Calculated properties

According to B3LYP-D4/C-PCM with 12 explicit outer waters, [Ir(NH3)(OH)(H2O)4]²⁺ dissolved in water (singlet octahedral complex) has an Ir–NH₃ distance (mean) of 2.053 Å, an Ir–O(H) bond length (avg.) of 2.045 Å, an Ir–water bond distance (avg.) of 2.089 Å, a hydrogen-bond number N_HB (donor: solute, acceptor: outer waters) of 9 and a number of hydrogen bonds accepted from outer-sphere water molecules of 3.